{"formula": "triclinic Al₃GaPAs₂Sb", "sg": "No. 1", "xc": "PBE0", "remark": "doubtful: it includes the strain energy of another functional's geometry", "Ga₄PAs₂Sb–Al₄PAs₂Sb mixing energy (I4̄ endmembers as reference) [meV/atom]": 2.005}